Calculated properties

A (100)-oriented surface of monoclinic ordered MnSi0.5Ge0.5 (space group P2_1) (4.6 Å thick film) was studied in PBE, where its density of states within about 0.2 eV of the Fermi energy equals 0.655 states/eV per atom, its spin polarization around the Fermi energy equals -18.01 % and its largest single-site spin moment (m_max) equals 2.750 μB.

Within PBEsol, a (001)-oriented surface of orthorhombic CoPt (space group Pmma) (9.1 Å thick film) is found to have a density of states within about 0.2 eV of the Fermi energy of 1.246 states/eV per atom, a spin polarization around the Fermi energy of -67.12 % and a largest single-site spin moment (m_max) of 1.967 μB.

A (010)-oriented surface of orthorhombic CuSn4 (space group Ccce) (18.1 Å thick film) was studied in PBE+D3(BJ), where its density of states within about 0.2 eV of the Fermi energy equals 0.512 states/eV per atom.

A (100)-oriented surface of tetragonal As2CaPd2 (space group I4/mmm) (4.3 Å thick film) was studied in r²SCAN (remark: doubtful), where its density of states within about 0.2 eV of the Fermi energy equals 0.408 states/eV per atom.

Within LDA, a (100)-oriented surface of orthorhombic Al2Ca3GaSb (space group Imm2) (4.3 Å thick film) is found to have a density of states within about 0.2 eV of the Fermi energy of 0.725 states/eV per atom.

Within LDA, a sheet of WMoS2Te2 (space group Pm) (2 layers) is found to have a density of states within about 0.2 eV of the Fermi energy of 0.351 states/eV per atom.

Within PBEsol, a (0001) surface slab of Ti (approximately 12 Å thick, with Nb on the outermost Ti sites) is found to have a density of states within about 0.2 eV of the Fermi energy of 1.753 states/eV per atom.

The (100) surface of Ru2CoAl3 (space group Cmmm) (8.3 Å film) was studied in PBE, where its density of states within about 0.2 eV of the Fermi energy equals 0.914 states/eV per atom.

Within PBEsol, full-Heusler AlCo2Cr is found to have a density of states within about 0.2 eV of the Fermi energy of 0.964 states/eV per atom, a Fermi-surface average of vF of 1.283 10⁵ m/s, a spin polarization around the Fermi energy of 99.47 % and a largest single-site spin moment (m_max) of 1.432 μB.

Within PBEsol, a (110)-oriented surface of cubic NiPtSi (space group F-43m) (5.8 Å thick film) (remark: doubtful) is found to have a density of states within about 0.2 eV of the Fermi energy of 0.260 states/eV per atom.

Within r2SCAN+SOC, a (010)-oriented surface of orthorhombic NiPtSi2 (space group Pmc2_1) (5.8 Å thick film) (remark: doubtful) is found to have a density of states within about 0.2 eV of the Fermi energy of 0.608 states/eV per atom.

Within WC, α-Th is found to have a density of states within about 0.2 eV of the Fermi energy of 1.446 states/eV per atom and a Fermi-surface average of vF of 6.072 10⁵ m/s.

Within LDA, the (001) surface of Co3Se4 (space group C2/m) (10.6 Å film) is found to have a density of states within about 0.2 eV of the Fermi energy of 0.959 states/eV per atom and a largest single-site spin moment (m_max) of 0.004 μB.

Within r²SCAN, BaSi2 (space group P6/mmm) is found to have a density of states within about 0.2 eV of the Fermi energy of 0.568 states/eV per atom and a Fermi-surface average of vF of 5.848 10⁵ m/s.

A (0001)-oriented surface of C40 NbSi2 (space group P6_222) (8.8 Å thick film) was studied in PBE, where its density of states within about 0.2 eV of the Fermi energy equals 0.790 states/eV per atom.

rhombohedral C2NbV (space group R-3m) was studied in PBE, where its density of states within about 0.2 eV of the Fermi energy equals 0.442 states/eV per atom and its Fermi-surface average of vF equals 4.761 10⁵ m/s.